Computed values

## orthorhombic perovskite SmScO3
HSE06+D3 results
C33: 312 GPa
C44: 93.7 GPa
C66: 115 GPa

## cubic AlP
PBE0 results
aggregate shear modulus: 51.3 GPa
aggregate Young's modulus: 130 GPa
isotropic Poisson's ratio: 0.262
C11: 138 GPa
C12: 67.4 GPa
C13: 67.4 GPa